With r2SCAN meta-GGA, we obtain for CuLa<sub>2</sub>LiO<sub>2</sub>Te<sub>2</sub> [#115] a formation energy of -2.30 eV/atom.